Formula & Case & Theory & Remark & Initial-state O 1s core-level shift (CLS) from the mean O binding energy in the defect-free film [eV] & O 1s BE shift (initial state only, same atom, defective minus pristine) [eV] \\
\hline
low-density a-InGaZnO$_{4}$ (ρ = 5.53 g/cm³) & O atom (bonded to 1 In, 1 Ga and 1 Zn; 3.58 Å from the defect) at an O vacancy (charge 0; the missing O was bonded to 2 In and 2 Ga; nearest metals Ga at 1.7 Å, In at 1.8 Å, In at 2.4 Å, Ga at 2.5 Å and In at 3.3 Å) & r²SCAN & not checked against measurements; a learned potential made the glass; with the core hole its sign may differ & -0.59 & 0.10 \\